First-principles data

When O vacancy with added S near the amorphous SiO2/amorphous InGaZnO4 interface (depth in a-SiO2 = 5.6 Å, relative to interface 1) is calculated with r²SCAN (remark: one site in one model; a lower state of another sort isn't counted; includes a wider rearrangement of the stack; not checked against measurements), the energy gain on capture of a free S atom (positive if bound) without change of the charge state +2 is 1.41 eV and the detachment energy of sulfur as a free atom when the Fermi level lies at the valence band edge of amorphous InGaZnO4 is 1.41 eV. When O vacancy with added S near the amorphous ZrO2/amorphous Al2O3 interface (depth in a-Al2O3 = 0.1 Å, relative to interface 1) is calculated with HISS (remark: one site in one model; includes a wider rearrangement of the stack; a lower structure may be missing; not checked against measurements), the energy gain on capture of a free S atom (positive if bound) without change of the charge state +2 is 1.20 eV and the sulfur binding energy (positive when bound, relative to the free atom) for a midgap Fermi level in amorphous ZrO2 is 1.66 eV. We ran r²SCAN on an As dangling bond (backed by one As, one Ga and one In) with added S near the interface of Al2O3 on As-terminated In0.5Ga0.5As(001) (0.9 Å into the In0.5Ga0.5As from interface 1, the upper As-terminated (001) face of In0.5Ga0.5As against Al2O3) (remark: one site in one model; a lower electronic state wasn't relaxed; the site was built around H, so may be tight; a lower structure may be missing; the passivant also bonds to other atoms; includes a wider rearrangement of the stack; not checked against measurements) and found that its energy gain on capture of a free S atom (positive if bound) without change of the charge state +1 is 3.72 eV. When a Si dangling bond (backed by two Si and one Ge, a model of the Pb1 centre) with added S near the interface of SiO2 on biaxially strained Si0.75Ge0.25(001) (in-plane lattice constant of Si) (in the Si0.75Ge0.25, 1.0 Å away from interface 1) is calculated with r²SCAN (remark: one site in one model; the site was built around H, so may be tight; a lower structure may be missing; the passivant also bonds to other atoms; its rebonding leaves an atom further out short of a bond; its depth differs with its charge; not checked against measurements), the energy gain on capture of a free S atom (positive if bound) without change of the charge state +1 is 4.42 eV, the energy gain on capture of a free S atom (positive if bound) without change of the charge state 0 is 4.26 eV, the binding energy (BE) relative to gas-phase atomic S (EF − E_VBM = 0 in Si0.75Ge0.25, positive means bound) is 4.26 eV and the Eb vs. free S atom (EF = Ev + Eg/2 in Si0.75Ge0.25, > 0 if bound) is 4.26 eV. We ran HSE06 on an N vacancy with added S near the interface of Al2O3 on GaN(0001) (1.5 Å into the GaN from interface 1, the Ga face, (0001), of GaN against Al2O3) (remark: one site in one model; the defect moves or rebonds away from this site; includes a wider rearrangement of the stack; not checked against measurements) and found that its energy gain on capture of a free S atom (positive if bound) without change of the charge state +1 is 4.16 eV, its Eb vs. free S atom (EF = Ev + Eg/2 in GaN, > 0 if bound) is 4.16 eV and its BE w.r.t. free S atom (positive = bound, EF at GaN CB edge) is 4.16 eV. We ran r²SCAN on a Si dangling bond (backed by two O and one Si) with added S near the interface of SiO2 on Si(001) (model 2) (0.9 Å into the amorphous SiO2 from interface 1) (remark: one site in one model; the defect moves or rebonds away from this site; the site was built around H, so may be tight; a lower structure may be missing; the passivant also bonds to other atoms; not checked against measurements) and found that its energy gain on capture of a free S atom (positive if bound) without change of the charge state +1 is 0.58 eV.